First-principles data

m-hafnium dioxide, substitutional silicon impurity at the hafnium site, charge -1, spin 1/2, about C1 symmetry, nucleus: Hf with 7 O at 2.03 to 2.24 Å, 3.46 Å from the atom with the most spin | DD-PBE0 on HSE06 geometries (remark: the isotropic part lacks core polarization) | isotropic ¹⁷⁷Hf hyperfine coupling a: 15.5 MHz | axial ¹⁷⁷Hf hyperfine coupling b (A∥ = a + 2b): 0.96 MHz